Compound	Symmetry	System	Method	Remark	Result
InGaZnO₄	P2/m, #10	pair made of a missing O atom and a Ga-on-Zn antisite, with an ordered cation distribution, O site with local environment 2 Ga + 2 Zn, mean neighbour distance 1.99 Å, net spin moment 1 μB when the charge is +2 and 0 μB when it is +1, in a metastable geometry when it is +2	hybrid DFT (HSE06)	one charge is never the lowest (negative U); the pair isn't bound at some charges; such energies were too low in their lab check	photon energy of vertical emission on electron capture at charge +2, if radiative 0.27 eV; vertical excitation energy from the defect level to the CBM, initial charge state +1 2.67 eV; vertical PL energy, valence band hole captured by the defect at q = +1 0.35 eV; vertical optical transition energy for hole ionization at q = +2 2.75 eV
amorphous SiO2 with 4.1 OH per nm²	-	intact adsorbed BuPO3H2, coverage 0.69 per nm²	r²SCAN on r²SCAN+rVV10 geometries	one small patch, and a learned potential made the glass; the surface is metastable, as it has a lower form	adsorbate-induced VL shift vs. the surface before adsorption -0.11 eV